First-principles data

LDA predicts that the (11$\bar{2}$0) facet of Cd$_{2}$HgZn$_{2}$Se$_{5}$ (cadmium mercury zinc selenide) (space group R3m) (6.3 Å film) (remark: doubtful: it includes the strain energy of another functional's geometry) has a specific surface energy of 0.42 J m-2.

PBEsol gives the (110) facet of PtAg intermetallic (space group P4/nmm) (7.9 Å film) a specific surface energy of 1.66 J m-2.

MACE-MPA-0 (machine-learned potential) predicts that the (100) facet of CoNi$_{3}$Al$_{3}$ intermetallic (space group Imm2) (5.3 Å film) has a specific surface energy of 1.80 J m-2.

MACE-MPA-0 (machine-learned potential) gives the (10-10) surface of Nb2IrCo3 (space group P63/mmc) (4.1 Å film) a specific surface energy of 2.37 J m-2.

BKS (force field) gives the (100) surface of stishovite (SiO2) (space group P42/mnm) (10.5 Å film) a specific surface energy of 3.04 J m-2. Experimentally, SiO2 (amorphous) has a mean surface energy of 0.27 J/m² (surface enthalpy).

r²SCAN predicts that the (101) surface of LuPb2 (space group I4/mmm) (7.3 Å film) has a specific surface energy of 0.67 J m-2.

vdW-DF-C09 predicts that the (110) facet of Cs$_{2}$PtF$_{6}$ (cesium platinum fluoride) (space group Fm$\bar{3}$m) (9.5 Å film) (remark: doubtful: it includes the strain energy of another functional's geometry) has a specific surface energy of 0.30 J m-2.

optB88-vdW gives the (11$\bar{2}$0) facet of YAgSe$_{2}$ (yttrium silver selenide) (space group P$\bar{3}$m1) (4.0 Å film) (remark: doubtful: it includes the strain energy of another functional's geometry) a specific surface energy of 0.57 J m-2.